DFT results

Formula & Case & Theory & Remark & ¹⁷O quadrupole coupling constant (C_Q) [MHz] \\
\hline
a-InGaZnO4 obtained at a quenching rate of 270 K ps⁻¹ & O atom (bonded to 2 Ga and 1 Zn at 1.82 to 1.99 Å), defect-free quenched configuration #8 & LAK on r²SCAN geometries & such values missed their lab check; a learned potential made the glass & 4.35 \\